Computed values

formula & space group & method & result \\
\hline
cubic Rb$_{4}$NaZn$_{3}$F$_{12}$ & Im$\bar{3}$m, No. 229 & DFT-r2SCAN & distance between the nearest zinc and fluorine atoms 1.90 Å; distance between the nearest sodium and fluorine atoms 2.26 Å; distance between the nearest rubidium and fluorine atoms 2.94 Å \\
triclinic KGd(SO$_{4}$)$_{2}$ & P$\bar{1}$, No. 2 & DFT-r2SCAN & distance between the nearest sulfur and oxygen atoms 1.47 Å; distance between the nearest gadolinium and oxygen atoms 2.33 Å; distance between the nearest potassium and oxygen atoms 2.62 Å \\
tetragonal LaRhPdSi$_{2}$ & I$\bar{4}$m2, No. 119 & DFT-r2SCAN & distance between the nearest palladium and silicon atoms 2.46 Å; distance between the nearest rhodium and silicon atoms 2.46 Å; distance between the nearest lanthanum and silicon atoms 3.22 Å \\
hexagonal Ti$_{5}$Co$_{3}$ & P6$_{3}$/mcm, No. 193 & DFT-r2SCAN & Ti–Ti nearest-neighbor distance 2.48 Å; distance between the nearest titanium and cobalt atoms 2.52 Å \\
Ca2Ni4Sb3As & P-4m2 & DFT-r2SCAN & distance between the nearest nickel and arsenic atoms 2.47 Å; distance between the nearest nickel and antimony atoms 2.47 Å; distance between the nearest calcium and antimony atoms 3.29 Å \\
triclinic Cu$_{8}$Zn$_{7}$Mo$_{12}$O$_{48}$ & P1, No. 1 & r2SCAN+U & distance between the nearest molybdenum and oxygen atoms 1.73 Å; distance between the nearest copper and oxygen atoms 1.93 Å; distance between the nearest zinc and oxygen atoms 2.02 Å \\
Li7Co5O12 & P-1 & r2SCAN+U & distance between the nearest cobalt and oxygen atoms 1.83 Å; distance between the nearest lithium and oxygen atoms 1.99 Å \\
monoclinic Rb$_{2}$TbSbTe$_{4}$ & P2/m, No. 10 & r2SCAN+rVV10 & distance between the nearest antimony and tellurium atoms 3.09 Å; distance between the nearest terbium and tellurium atoms 3.10 Å; distance between the nearest rubidium and tellurium atoms 3.62 Å \\
trigonal K$_{3}$PaSn$_{2}$O$_{6}$ & P$\bar{3}$m1, No. 164 & DFT-r2SCAN & distance between the nearest tin and oxygen atoms 2.05 Å; distance between the nearest protactinium and oxygen atoms 2.18 Å; distance between the nearest potassium and oxygen atoms 2.90 Å \\
CsSbClF3 & I-42m & DFT-r2SCAN & distance between the nearest antimony and fluorine atoms 1.94 Å; distance between the nearest antimony and chlorine atoms 2.91 Å; distance between the nearest cesium and fluorine atoms 3.10 Å \\
tetragonal Ni$_{6}$RuCu & P4/mmm, No. 123 & DFT-r2SCAN & distance between the nearest nickel and copper atoms 2.48 Å; Ni–Ni nearest-neighbor distance 2.48 Å; distance between the nearest nickel and ruthenium atoms 2.52 Å \\
Ni(IO3)2 & P21 & DFT-r2SCAN & distance between the nearest iodine and oxygen atoms 1.82 Å; distance between the nearest nickel and oxygen atoms 2.03 Å \\